First-principles data

When monoclinic ordered Al₀.₅Ga₀.₅Te [Cm] is calculated with DD-r²SCANH, the calculated direct gap Eg,dir is 2.229 eV.